Calculated properties

[DFT (PBEsol)] monoclinic Ge5Sn (P2/m), under biaxial strain of -1.2% in the (001) plane: lattice constant a = 7.066 Å, lattice constant b = 4.074 Å, lattice constant c = 10.15 Å, density = 5.475 g/cm³, mean distance to the nearest neighbour = 2.480 Å, shortest distance from Ge to its first shell of neighbours = 2.447 Å
[DFT (LDA)] zirconium tin platinum selenide (Zr2SnPtSe8), 2D sheet, uniaxial strain ε_xx = -0.8%, x ∥ shortest lattice vector: lattice constant a = 7.402 Å, lattice constant b = 12.61 Å, mean distance to the nearest neighbour = 2.561 Å, height between the outermost atoms = 3.233 Å, shortest distance from Pt to its first shell of neighbours = 2.503 Å, longest distance from Pt to its first shell of neighbours = 2.543 Å
[DFT (PBE)] Ba2CuS3 (P-6), at 1.5 GPa: lattice constant a = 7.179 Å, lattice constant c = 4.558 Å, density = 3.545 g/cm³, mean distance to the nearest neighbour = 2.476 Å, shortest distance from Ba to its first shell of neighbours = 2.955 Å, longest distance from Ba to its first shell of neighbours = 3.127 Å
[DFT (r2SCAN)] orthorhombic titanium nickel silicide (TiNiSi4) (Amm2), external pressure of 2.5 GPa: lattice constant a = 3.570 Å, lattice constant b = 3.515 Å, lattice constant c = 12.40 Å, density = 4.673 g/cm³, mean distance to the nearest neighbour = 2.437 Å, shortest distance from Ni to its first shell of neighbours = 2.416 Å